{"formula": "Hf₀.₅Zr₀.₅O₂ (Pbcn, SG 60) with cerium at 6.25% of cation sites", "case": "εxx = εyy = -1% referred to the polar phase's (001) plane, this phase's own lowest-energy orientation, one SQS realization, Hf₁₅Zr₁₅Ce₂O₆₄", "xc": "r2SCAN+rVV10", "volume per cation site [Å³]": 36.96, "average biaxial film stress σf (compressive negative) [GPa]": 0.8}
{"formula": "tetragonal (P42/nmc) HfO2", "case": "clamped to the polar phase's (001) plane at 0% biaxial strain, in its own lowest orientation", "xc": "r2SCAN+rVV10", "volume per cation site [Å³]": 33.12, "average biaxial film stress σf (compressive negative) [GPa]": 0.5}
{"formula": "Pca2₁ ZrO₂ with 6.25% Sc on cation sites, compensated by vacancies on 1.56% of O sites", "case": "(111) film, -1% biaxial strain, Zr₃₀Sc₂O₆₃ SQS cell, homogeneous polarization switching via Pbcm with O crossing the cation planes", "xc": "r2SCAN+rVV10", "volume per cation at the transition state [Å³]": 32.99, "calculated band gap (at the transition state) [eV]": 3.65}
{"formula": "polar orthorhombic (Pca21) Hf₀.₅Zr₀.₅O₂ with Ge on 6.25% of the cation sites", "case": "(001) film, equibiaxial strain +2%, one SQS realization (Hf₁₅Zr₁₅Ge₂O₆₄), lowest unconstrained path found for polarization switching in 32 f.u.", "xc": "r2SCAN+rVV10", "volume per cation at the transition state [Å³]": 34.47, "calculated band gap (at the transition state) [eV]": 4.46}
{"formula": "boron-doped wurtzite AlN (8.33% of cation sites)", "case": "(0001) layer biaxially strained by -3%, one Al₄₄B₄N₄₈ quasirandom cell, no configurational averaging", "xc": "r2SCAN+rVV10", "volume per cation site [Å³]": 19.04, "c/a ratio": 1.679, "average internal cell parameter u, in units of c": 0.3742, "average biaxial film stress σf (compressive negative) [GPa]": -17.1}
{"formula": "Mg/Hf co-substituted AlN in the layered hexagonal phase, kept flat, with cation-site fractions of 16.7% and 16.7%, respectively", "case": "relaxed lattice parameters and positions (zero stress), one Al₃₂Mg₈Hf₈N₄₈ SQS, no configurational averaging", "xc": "r2SCAN+rVV10", "volume per cation site [Å³]": 21.56, "c/a ratio": 1.254}
{"formula": "antipolar orthorhombic HfO₂ (space group Pbca) in which gadolinium and titanium substitute for 12.5% and 6.25% of the cations, respectively, and 3.12% of the oxygen sites are left empty to compensate", "case": "relaxed lattice parameters and positions (zero stress), one Hf₂₆Gd₄Ti₂O₆₂ SQS, no configurational averaging", "xc": "r2SCAN+rVV10", "volume per cation site [Å³]": 33.63}
{"formula": "Pca2₁ ZrO₂ with 3.12% Ba on cation sites, compensated by vacancies on 1.56% of O sites", "case": "(111) film, -2% biaxial strain, Zr₃₁BaO₆₃ SQS cell, homogeneous polarization switching via Pbcm with O crossing the cation planes", "xc": "r2SCAN+rVV10", "volume per cation at the transition state [Å³]": 32.98, "calculated band gap (at the transition state) [eV]": 3.96}
{"formula": "polar orthorhombic (Pca21) HfO2 with Y on 6.25% of the cation sites and compensating vacancies on 1.56% of the O sites", "case": "(111) film at +2% biaxial strain, one quasi-random Hf30Y2O63 cell", "xc": "r2SCAN+rVV10", "volume per cation site [Å³]": 34.24, "d_polar, anion average, referenced to fluorite sites [angstrom]": 0.249, "average biaxial film stress σf (compressive negative) [GPa]": 6.6}
{"formula": "magnesium-doped wurtzite ZnO (16.7% of cation sites)", "case": "stress-free, single Zn₄₀Mg₈O₄₈ special quasirandom structure, collective polarization reversal through the hexagonal-BN-like intermediate", "xc": "r2SCAN+rVV10", "volume per cation at the transition state [Å³]": 22.43, "c/a at the transition state": 1.309, "calculated band gap (at the transition state) [eV]": 1.74}
{"formula": "polar orthorhombic (Pca21) ZrO2 with Gd on 6.25% of the cation sites and compensating vacancies on 1.56% of the O sites", "case": "(111) film at -2% biaxial strain, one quasi-random Zr30Gd2O63 cell", "xc": "r2SCAN+rVV10", "remark": "the polar phase is strongly distorted", "volume per cation site [Å³]": 33.84, "d_polar, anion average, referenced to fluorite sites [angstrom]": 0.185, "average biaxial film stress σf (compressive negative) [GPa]": -4.9}
{"formula": "polar orthorhombic (Pca21) ZrO₂ with Ti on 6.25% of the cation sites", "case": "biaxially strained (-2%) (111) film, single Zr₃₀Ti₂O₆₄ SQS, coherent polarization reversal through the tetragonal structure", "xc": "r2SCAN+rVV10", "volume per cation at the transition state [Å³]": 33.34, "calculated band gap (at the transition state) [eV]": 3.54}
{"formula": "Pca2₁ ZrO₂ with 6.25% Y on cation sites, compensated by vacancies on 1.56% of O sites", "case": "(001) layer biaxially strained by -3%, one Zr₃₀Y₂O₆₃ quasirandom cell, no configurational averaging", "xc": "r2SCAN+rVV10", "volume per cation site [Å³]": 32.91, "d_polar, anion average, referenced to fluorite sites [angstrom]": 0.290, "average biaxial film stress σf (compressive negative) [GPa]": -14.5}
{"formula": "antipolar orthorhombic Pbca ZrO₂ with a lanthanum cation fraction of 18.8% and a compensating oxygen-vacancy concentration of 4.69% of O sites", "case": "relaxed lattice parameters and positions (zero stress), one Zr₂₆La₆O₆₁ SQS, no configurational averaging", "xc": "r2SCAN+rVV10", "volume per cation site [Å³]": 35.67}
{"formula": "wurtzite Al0.67Sc0.33N with Si on 12.5% of the cation sites and compensating vacancies on 4.17% of the cation sites", "case": "stress-free, one quasi-random Al24Sc16Si6N48 cell", "xc": "r2SCAN+rVV10", "volume per cation site [Å³]": 22.71, "c/a ratio": 1.537, "average internal cell parameter u, in units of c": 0.3973}
{"formula": "yttrium-doped wurtzite AlN (16.7% of cation sites)", "case": "(0001) film, equibiaxial strain +3%, one SQS realization (Al₄₀Y₈N₄₈), lowest unconstrained path found for polarization switching in 48 f.u.", "xc": "r2SCAN+rVV10", "volume per cation at the transition state [Å³]": 23.80, "c/a at the transition state": 1.501, "calculated band gap (at the transition state) [eV]": 3.19}